crystal & system & method & remark & result \\
\hline
NiSi$_{2}$ (nickel disilicide) & {100}-microfaceted close-packed step (A step) on the (111) surface, fluorite structure, unreconstructed, one layer high & LDA on rescaled PBEsol geometries & the same calculation in r2SCAN+rVV10 missed its lab check & line energy of an isolated step (extrapolated from terraces 5.5 to 15.4 Å wide) 216.1 meV/Å \\
MoSi$_{2}$ (moly disilicide) & [3$\bar{3}$1] step on the (110) surface, C11b structure, unreconstructed, one layer high & PBEsol & the same calculation in r2SCAN+rVV10 missed its lab check & line energy of an isolated step (extrapolated from terraces 3.4 to 10.2 Å wide) 141.7 meV/Å \\